First-principles data

With HISS, we obtain for Mg on Si's site next to interstitial F in 4H-SiC (space group P63mc) (on the hexagonal site of Si, net spin 0 μB at charge -1 and 1 μB at charge -2, in a metastable form at charge -1) (remark: a lower electronic state was found; one charge is never the lowest (negative U); one vibration describes it poorly; such values missed their lab check) a Huang Rhys factor (charge -1, from the geometry of charge -2) of 49, an effective phonon energy (charge -1, along the -1/-2 configuration coordinate) of 40 meV and an effective phonon energy (charge -2, along the -1/-2 configuration coordinate) of 47 meV. With HISS, we obtain for the vacancy–Al complex (v<sub>O</sub>–Al<sub>Si</sub>) in α-quartz SiO<sub>2</sub> (spin magnetic moments of 0 and 1 μB in charge states +1 and 0, respectively, metastable in charge state 0) (remark: one charge is never the lowest (negative U); one vibration describes it poorly; from an extrapolated curve; such values missed their lab check) a Huang Rhys factor (charge 0, from the geometry of charge +1) of 49.